Simulation summary

As1 Cl2 F1 (Cm) | rev-vdW-DF2 | shortest distance from Cl to its first shell of neighbours: 2.236 Å | longest distance from Cl to its first shell of neighbours: 2.236 Å
Cl6 In1 Tl1 (C2) | HSE06+D3 | shortest distance from Cl to its first shell of neighbours: 2.531 Å | longest distance from Cl to its first shell of neighbours: 2.600 Å